First-principles data

Q: What does HSE06 give for GaSrGeH in No. 156?
A: The calculated direct gap E$_g$^dir is 1.32 eV and the calculated E$_g$^SOC is 0.95 eV.

Task: estimate the r2SCAN result for CaNi2O3(O2) in Pmmn.
Answer: volume per atom 12.8 Å³ per atom

Q: What does r2SCAN give for the (011) surface of BaIn2 in Imma?
A: The surface formation energy is 0.48 J/m².

Q: What does HSE06 give for pyrite-type zinc diselenide?
A: The E$_{form}$ is -0.45 eV/atom.